Q: What does hybrid DFT (HSE06) give for manganese incorporated on the molybdenum sublattice (MnMo) in TiMo2 [Fd-3m, No. 227] (1 in 16)?
A: The N(E) within ~0.4 eV of EF is 0.433 states/eV per atom.

Task: estimate the DFT (LDA) result for zinc incorporated on the magnesium sublattice (ZnMg) (site 3 of 5) in Mg15Sc [P-6m2, No. 187] (1 in 45).
Answer: N(E) within ~0.4 eV of EF 0.504 states/eV per atom

Q: What does AM05 give for La substituting for Sr in Sr2Ag4GaSn3 [C222] (1 in 6)?
A: The N(E) within ~0.4 eV of EF is 0.457 states/eV per atom.

Task: estimate the r2SCAN+SOC result for cadmium incorporated on the aluminum sublattice (CdAl) in CuAlSe2 (copper aluminium diselenide) [R3m, No. 160] (1 in 7).
Answer: N(E) within ~0.4 eV of EF 0.158 states/eV per atom

Task: estimate the DFT (PBEsol) result for Cd substituting for Al (5-fold site) in BaZnAl3 [I4mm] (1 in 15).
Answer: N(E) within ~0.4 eV of EF 0.390 states/eV per atom

Q: What does DFT (LDA) give for a neutral native tin interstitial (Sn_i) in Hf5Sn3 [P63/mcm, No. 193] (32-atom cell)?
A: The N(E) within ~0.4 eV of EF is 0.548 states/eV per atom.

Task: estimate the MVS result for a neutral Y-on-Mg antisite in Mg2YAg [Cmcm] (32-atom cell).
Answer: N(E) within ~0.4 eV of EF 0.583 states/eV per atom

Q: What does hybrid DFT (HSE06) give for a neutral missing platinum atom (VPt) (5-fold site) in Sr2Pt3InGe4 [P-4m2, No. 115] (30-atom cell)?
A: The N(E) within ~0.4 eV of EF is 0.344 states/eV per atom.

Q: What does DFT (PBEsol) give for ordered LiTiPtAl0.5Ga0.5 [P4mm, No. 99]?
A: The N(E) within ~0.4 eV of EF is 0.486 states/eV per atom and the energy relative to the composition-weighted average of LiTiPtGa and LiTiPtAl in their P4/nmm forms is 1.954 meV atom⁻¹.

Q: What does r2SCAN+SOC give for HfPdSb [Pnma]?
A: The N(E) within ~0.4 eV of EF is 0.396 states/eV per atom.

Q: What does DFT (PBEsol) give for bismuth incorporated on the molybdenum sublattice (BiMo) in A15 Mo3Al (1 in 24)?
A: The N(E) within ~0.4 eV of EF is 0.539 states/eV per atom.

Task: estimate the DFT (PBEsol) result for lutetium incorporated on the niobium sublattice (LuNb) in NbIr [P4/mmm, No. 123] (12.5% Lu).
Answer: N(E) within ~0.4 eV of EF 0.769 states/eV per atom